Simulation summary

a-In-Ga-O (cation ratio In:Ga = 1:1), O atom (bonded to 2 In and 1 Ga; to 2 In and 2 Ga without the defect; 3.74 Å from the defect) at interstitial H (charge -1; as H on metal; nearest metals In at 1.8 Å, In at 2.0 Å, Ga at 3.1 Å, Ga at 3.5 Å and Ga at 3.7 Å) / r²SCAN (remark: not checked against measurements; a learned potential made the glass; usually not the lowest form at this charge; without the cell's charged background, about 0.2 eV higher per unit of positive charge; with the core hole its sign may differ) / initial-state O 1s binding-energy shift (relative to its element's mean in the defect-free film): 0.09 eV / initial-state O 1s binding-energy shift (relative to the same atom without the defect): -0.06 eV
a-In-Zn-O (cation ratio In:Zn = 1:1), O atom (bonded to 1 In and 2 Zn; 2.84 Å from the defect) at interstitial H (charge -1; as H on metal; nearest metals Zn at 1.6 Å, In at 2.0 Å, Zn at 2.4 Å, Zn at 2.7 Å and Zn at 3.1 Å) / r²SCAN (remark: not checked against measurements; a learned potential made the glass; usually not the lowest form at this charge; includes a lasting rearrangement of the glass; without the cell's charged background, about 0.2 eV higher per unit of positive charge; with the core hole its sign may differ) / initial-state O 1s binding-energy shift (relative to its element's mean in the defect-free film): -0.55 eV / initial-state O 1s binding-energy shift (relative to the same atom without the defect): -0.18 eV